DFT results

β-Si3N4(0001) with 6.0 NH2 and 6.0 NH per nm², band of the symmetric N-H stretch of weakly hydrogen-bonded NH2 bonded to Si (3 modes per cell) at the reacting site after the step N-H* + SiMe3(NMe2) → N-SiMe2(NMe2)* + CH4, 1.5 nm² cell / DFT-PBEsol (remark: not checked against measurements; the product may have lower forms) / integrated IR absorption intensity per cell, polarised along the surface normal 33 km/mol
Si(001)-(2×1) slab with the remaining surface sites passivated by hydrogen, band of the bend of CH bonded to C and Si (the highest in wavenumber of 3 such; one mode per cell) at the reacting site after the step C2H2(g) → C2H2* (at the two atoms of one dimer (bare Si and bare Si)), 2.4 nm² cell / rev-vdW-DF2 (remark: not checked against measurements; the product may have lower forms) / integrated IR absorption intensity per cell, polarised along the surface normal 0.0 km/mol
α-cristobalite SiO2(101) with 4.9 single silanols per nm², band of the Si-O stretch of OH bonded to Si (mixed with the motion of the slab's own bonds; one mode per cell) at the reacting site after the step O-HfCl3* + N2H4 → O-HfCl2(NHNH2)* + HCl (earlier: HfCl4 binds at O-H and loses Cl as HCl), 1.6 nm² cell / rev-vdW-DF2 (remark: not checked against measurements; the product may have lower forms) / integrated IR absorption intensity per cell, polarised along the surface normal 51 km/mol
hydroxylated α-Al2O3(0001) (15.3 bridging OH/nm²), band of the O-H stretch of OH bonded to two Al (the higher in wavenumber of 2 such; 3 modes per cell) at the reacting site before the step O-H* + MoCl5 → O-MoCl4* + HCl, 1.4 nm² cell / DFT-PBEsol (remark: not checked against measurements; rough, from few k-points) / total in-plane IR intensity per cell (both components added) 14 km/mol
clean p(2×2)-reconstructed Ge(100) surface with asymmetric dimers, band of the Ge-Cl stretch of Cl bonded to Ge (one mode per cell) at the reacting site after the step HfCl4 → HfCl3* + Cl*, 1.3 nm² cell / r2SCAN+rVV10 (remark: not checked against measurements; this method's intensities are noisy on Si and Ge, and weak ones by twofold or more; the product may have lower forms) / integrated IR absorption intensity per cell, polarised along the surface normal 3.7 km/mol
hydroxylated (-111) face of monoclinic-phase HfO2 with singly coordinated OH at 2.3 nm⁻² and bridging OH at 2.3 nm⁻², band of the bend of OH bonded to two Hf (mixed with the Hf-O stretch of OH bonded to two Hf; the 5th highest in wavenumber of 5 such; one mode per cell) at the reacting site after the step O-HfCl3* + H2O → O-HfCl2(OH)* + HCl (earlier: HfCl4 binds at O-H and loses Cl as HCl), 1.3 nm² cell / r2SCAN+rVV10 (remark: not checked against measurements; the product may have lower forms) / integrated IR absorption intensity per cell, polarised along the surface normal 13 km/mol